Formula	Space group	Case	measured	Functional	Result
SrSn$_3$Te$_4$	R$\bar{3}$m, rhombohedral	-	-	r²SCAN+rVV10	theoretical density 5.95 g/cm³; decomposition energy (negative if stable) 38 meV atom⁻¹; atomisation energy per atom 3.48 eV atom⁻¹
NbS (niobium monosulfide)	P$\bar{6}$m2, hexagonal	-	-	r²SCAN+rVV10	theoretical density 6.69 g/cm³; decomposition energy (negative if stable) 52 meV atom⁻¹; atomisation energy per atom 6.04 eV atom⁻¹; density of states at the Fermi energy 0.62 per eV per atom
Mg2ZnWO6	R3	-	-	DFT (r2SCAN)	theoretical density 6.16 g/cm³; decomposition energy (negative if stable) 36 meV atom⁻¹; atomisation energy per atom 5.46 eV atom⁻¹
Cu17Sn2	R-3m	-	-	DFT (r2SCAN)	theoretical density 8.83 g/cm³; decomposition energy (negative if stable) 106 meV atom⁻¹; atomisation energy per atom 3.72 eV atom⁻¹; density of states at the Fermi energy 0.35 per eV per atom
Ba6ThO8	Fm-3m	-	-	DFT (r2SCAN)	theoretical density 5.93 g/cm³; decomposition energy (negative if stable) 32 meV atom⁻¹; atomisation energy per atom 5.75 eV atom⁻¹
ThCu4Al8	I4/mmm	-	-	r²SCAN+rVV10	theoretical density 5.86 g/cm³; decomposition energy (negative if stable) 6 meV atom⁻¹; atomisation energy per atom 4.36 eV atom⁻¹; density of states at the Fermi energy 0.36 per eV per atom
Ta8Pd40Au16C	P4mm	no spin	-	DFT (r2SCAN)	theoretical density 14.46 g/cm³; atomisation energy per atom 4.75 eV atom⁻¹; density of states at the Fermi energy 0.448 per eV per atom
Hf$_{24}$Mo$_8$C$_{32}$N	Cm, monoclinic	non-spin-polarized	-	DFT (r2SCAN)	theoretical density 11.70 g/cm³; atomisation energy per atom 7.63 eV atom⁻¹; density of states at the Fermi energy 0.174 per eV per atom
pyrite-type platinum diphosphide	-	-	density 9.25 g/cm³ (pyrite type, 298 K)	r²SCAN+rVV10	theoretical density 9.16 g/cm³; atomisation energy per atom 5.20 eV atom⁻¹
Sr$_2$N (strontium subnitride)	R$\bar{3}$m, rhombohedral	-	density 3.547 g/cm³ (X-ray)	rev-vdW-DF2	theoretical density 3.63 g/cm³; decomposition energy (negative if stable) -88 meV atom⁻¹; density of states at the Fermi energy 0.34 per eV per atom
TiGeTe$_4$	Cmc2$_1$, orthorhombic	-	-	r²SCAN+D4	theoretical density 6.10 g/cm³; decomposition energy (negative if stable) 8 meV atom⁻¹
Ag3InI6	P21	-	-	r²SCAN+rVV10	theoretical density 5.36 g/cm³; decomposition energy (negative if stable) 30 meV atom⁻¹; atomisation energy per atom 2.44 eV atom⁻¹
La3SbO7	Cmcm	-	-	r²SCAN+rVV10	theoretical density 6.61 g/cm³; decomposition energy (negative if stable) -82 meV atom⁻¹; atomisation energy per atom 6.44 eV atom⁻¹
HgGeTe	P3m1, trigonal	-	-	HSE06+D3	theoretical density 8.58 g/cm³; decomposition energy (negative if stable) 149 meV atom⁻¹
ferroelectric LiTaO3	R3c	-	density 7.45 g/cm³ (trigonal, single crystal, 298 K)	DFT (r2SCAN)	theoretical density 7.46 g/cm³; atomisation energy per atom 6.53 eV atom⁻¹
CaLaNi$_2$	Amm2, orthorhombic	-	-	DFT (r2SCAN)	theoretical density 5.51 g/cm³; decomposition energy (negative if stable) 40 meV atom⁻¹; atomisation energy per atom 4.00 eV atom⁻¹; density of states at the Fermi energy 0.71 per eV per atom
CaGe	Cmcm, orthorhombic	-	-	DFT (r2SCAN)	theoretical density 3.80 g/cm³; decomposition energy (negative if stable) -48 meV atom⁻¹; atomisation energy per atom 3.74 eV atom⁻¹; density of states at the Fermi energy 0.34 per eV per atom
In$_5$SnSb$_3$Te	C222$_1$, orthorhombic	-	-	r²SCAN+rVV10	theoretical density 5.60 g/cm³; decomposition energy (negative if stable) 9 meV atom⁻¹; atomisation energy per atom 2.96 eV atom⁻¹
BiScO$_4$	Cmmm, orthorhombic	-	-	DFT (r2SCAN)	theoretical density 6.83 g/cm³; decomposition energy (negative if stable) 24 meV atom⁻¹; atomisation energy per atom 5.06 eV atom⁻¹
wurtzite-derived Mg$_2$PN$_3$	-	-	-	DFT (r2SCAN)	theoretical density 3.12 g/cm³; decomposition energy (negative if stable) -244 meV atom⁻¹; atomisation energy per atom 4.65 eV atom⁻¹
GaAl$_3$O$_6$	R$\bar{3}$, rhombohedral	-	-	r²SCAN+rVV10	theoretical density 4.69 g/cm³; decomposition energy (negative if stable) 10 meV atom⁻¹; atomisation energy per atom 6.19 eV atom⁻¹
γ-pentaniobium trisilicide	-	non-spin-polarized	Nb5Si3 (hexagonal, P63/mcm): density 7.05 g/cm³ (stabilized by carbon, nitrogen and boron)	DFT (r2SCAN)	theoretical density 7.02 g/cm³; atomisation energy per atom 6.40 eV atom⁻¹; density of states at the Fermi energy 0.511 per eV per atom
NiCrTe$_4$	C2/m, monoclinic	-	-	r²SCAN+rVV10	theoretical density 6.91 g/cm³; decomposition energy (negative if stable) 37 meV atom⁻¹; atomisation energy per atom 3.36 eV atom⁻¹; density of states at the Fermi energy 0.37 per eV per atom
Tc$_3$NiP$_4$	Pm, monoclinic	-	-	DFT (r2SCAN)	theoretical density 7.47 g/cm³; decomposition energy (negative if stable) -30 meV atom⁻¹; atomisation energy per atom 5.25 eV atom⁻¹; density of states at the Fermi energy 0.23 per eV per atom